Crystal & Case & Method & Remark & Result \\
\hline
reaction MoH2Cp2* → MoH2(Cp)* + (Cp)* on Mo(110) precovered with 1.7 (Cp) per nm² & surface cell area 1.75 nm² & optB88-vdW//rev-vdW-DF2 & the same calculation in rev-vdW-DF2 missed its lab check on clean surfaces' barriers; an adsorbate's ring lies on the surface, and has nearly left its metal & transition-state energy relative to the adsorbed reactant 0.27 eV \\
the reaction Rh(Me-amd)(CO)2* → Rh(Me-amd)(CO)* + CO* on Rh(111) precovered with 11.4 Al per nm² & 1.57 nm² cell, Me-amd: N,N'-dimethylacetamidinate & RPBE//rev-vdW-DF2 & the surface itself rearranges; the layer rearranges into a higher form than its reference, and a lower one may exist; an adsorbed state may be short-lived; it may split as it lands; the layer has a lower arrangement that the search missed; the barrier may be far too high, as the path may not begin at the reactant's lowest pose; the search may have missed a lower arrangement of the layer; only an estimate, as no saddle converged & transition-state energy relative to the adsorbed reactant 0.74 eV \\
reaction Ru(dmbd)(CO)3* → Ru(CH3C(CH2)C(CH2)CH2)(CO)3* + H* on Ru(10-15) precovered with 1.2 dmbd per nm² & 1.69 nm² cell, dmbd: 2,3-dimethylbutadiene & r2SCAN+rVV10//rev-vdW-DF2 & the same calculation in rev-vdW-DF2 missed its lab check on clean surfaces' barriers; an adsorbed state may be short-lived & transition-state energy relative to the adsorbed reactant 0.64 eV \\
elementary step Ir(hfac)(CO)$_{2}$* → Ir(CF$_{3}$C(O)CC(CF$_{3}$)O)(CO)$_{2}$* + H* on CH$_{3}$-precovered Ir(111) (6.2 CH$_{3}$/nm²) & 1.61 nm² cell, hfac: hexafluoroacetylacetonate & r2SCAN+rVV10//rev-vdW-DF2 & the same calculation in rev-vdW-DF2 missed its lab check on clean surfaces' barriers; the barrier may be too high, as the path starts above the reactants' lowest state & transition-state energy relative to the adsorbed reactant 1.90 eV; E$_{TS}$ relative to the gas-phase reactant -0.54 eV; E$_{TS}$(covered) − E$_{TS}$(clean), both relative to the gas phase 2.02 eV \\
the reaction SiHF3* → SiF3* + H* on Co/Si-terminated CoSi2(110) & - & r2SCAN+rVV10//rev-vdW-DF2 & the same calculation in rev-vdW-DF2 missed its lab check; it probably has a faster way to split & transition-state energy relative to the adsorbed reactant 0.53 eV; E$_{TS}$ relative to the gas-phase reactant 0.24 eV \\
reaction AlI* → Al* + I* on Al/Cu-terminated θ-CuAl2(101) & - & RPBE//rev-vdW-DF2 & - & transition-state energy relative to the adsorbed reactant 0.37 eV; E$_{TS}$ relative to the gas-phase reactant -1.37 eV \\